Simulation summary

* rhombohedral BaMg2Zn9 intermetallic [R-3m, rhombohedral]: r2SCAN meta-GGA reflectance dip wavelength 670 nm, reflectivity at the dip wavelength 70 %